First-principles data

Within DFT (r2SCAN), the (001) surface of tetragonal CoRb<sub>2</sub>F<sub>4</sub> (I4/mmm) is found to have a surface energy of 0.16 J/m2.
monoclinic ordered ZnSn<sub>0.5</sub>Si<sub>0.5</sub>N<sub>2</sub> (Pc) (temperature: 300) was studied in Boltzmann equation in r²SCAN, where its mean lattice thermal conductivity in r2SCAN at 300 K equals 36.03 W/(m K), its lattice thermal conductivity in its worst direction at 300 K by the Boltzmann equation in r2SCAN equals 33.50 W/(m K), its ratio of the best direction's lattice thermal conductivity to the worst's at 300 K by the Boltzmann equation in r2SCAN equals 1.16, its mean width of the phonons, as a share of their frequency, at 300 K by the Boltzmann equation in r2SCAN equals 0.79 % and its share of the lattice thermal conductivity that is tunnelling between modes at 300 K by the Boltzmann equation in r2SCAN equals 0.38 %.
Within DFT (r2SCAN), Cd2MnSnO6 (R3) is found to have a shear modulus of 53 GPa and a Young's modulus of 142 GPa.
Within r²SCAN+U, gamma-MoCuO<sub>4</sub> (P-1) is found to have a calculated band gap of 2.07 eV.
The (11-20) surface of rhombohedral RuRbF<sub>6</sub> (R-3m) was studied in DFT (r2SCAN), where its ionization energy equals 8.51 eV.
Within G₀W₀@r²SCAN, LuRu₆P₄ (#187) is found to have a lifetime of electrons at 2 eV by G0W0 of 7.8 fs, an inelastic mean free path of electrons at 2 eV by G0W0 of 1.3 nm, an inelastic mean free path of electrons at 5 eV by G0W0 of 0.9 nm, a lifetime of holes at 2 eV by G0W0 of 4.1 fs and an inelastic mean free path of holes at 2 eV by G0W0 of 0.7 nm.
CuFe2(PO4)3 (P-1) was studied in r²SCAN+U, where its density equals 3.76 g/cm³ and its energy above competing phases equals 41 meV/atom.
Within DFT (r2SCAN), hexagonal Ti<sub>2</sub>CSb (P6<sub>3</sub>/mmc) is found to have a net magnetic moment of 0.00 μB/atom.
hexagonal ordered W<sub>0.75</sub>Mo<sub>0.25</sub>S<sub>2</sub> (P-6m2) was studied in r²SCAN+rVV10, where its net magnetic moment equals 0.00 μB/atom.
calcium-ferrite-type Ga<sub>2</sub>CaO<sub>4</sub> (Pnma) was studied in DFT (r2SCAN), where its electronic permittivity by r2SCAN equals 3.97.
The (010) surface of orthorhombic ZnErRbSe<sub>3</sub> (Cmcm) was studied in DFT (r2SCAN) (remark: 4f levels left out), where its ionization energy equals 3.27 eV.
Within phonons alone in r²SCAN, at 300 K, tetragonal Ti<sub>4</sub>CO (I4<sub>1</sub>md) is found to have a mean free path of electrons at 300 K in r2SCAN, with any correction for spin-orbit coupling of 6.5 nm and a phonon-limited resistivity at 300 K of 37.25 μΩ cm.
Sc11Ga10 (I4/mmm) was studied in DFT (r2SCAN), where its ratio of the second-greatest to the greatest of the three principal plasma energies equals 1, its share of sunlight that a flat surface absorbs equals 41 %, its transmittance of daylight through a film 10 nm thick equals 30 %, its plasmonic quality −ε1/ε2 at 633 nm equals 0.34, its reflectance at 633 nm equals 59 % and its contrast of the reflectance between polarisations at 633 nm equals 7 points.
Within r²SCAN+rVV10, orthorhombic AgNa<sub>2</sub>P (Cmcm) is found to have a formation energy of -0.41 eV/atom.
Within r²SCAN+rVV10, trigonal Sb<sub>5</sub>Se<sub>5</sub>S<sub>2</sub> (P-3m1) is found to have a volume of 26.3 Å³/atom.
Within DFT (r2SCAN), Mg3ZnO4 (Pm-3m) is found to have a density of 4.48 g/cm³, an energy above competing phases of 23 meV/atom and a cohesive energy of 4.86 eV/atom.